Simulation summary

formula & symmetry & case & functional & remark & avg. Fermi velocity v$_{F}$ [10⁵ m/s] \\
\hline
MoZrN$_{2}$ & P$\bar{6}$m2 & biaxial ε$_{∥}$ = +2%, (10$\bar{1}$0) plane & DFT-LDA & doubtful & 2.473 \\